We ran DFT (LDA) on MnFeCoNi in I-4m2 and found that its formation energy is 0.01 eV/atom.

When MoW8 in I4/mmm is calculated with MACE-MPA-0 (machine-learned potential), the formation energy is 0.00 eV/atom.

We ran DFT-r2SCAN on Li3PS4 in I-42m and found that its formation energy is -1.10 eV/atom.

We ran DFT-r2SCAN on K2NbVS4 in P-6m2 and found that its formation energy is -1.30 eV/atom.